Within r²SCAN, Cs<sub>2</sub>Ba<sub>3</sub>Mo<sub>3</sub>Re<sub>2</sub>O<sub>20</sub> [I-4, no. 82] is found to have a volume of 19 Å³ per atom.
Ba<sub>2</sub>P [Fm-3m, no. 225] was studied in r²SCAN+rVV10, where its volume equals 37 Å³ per atom.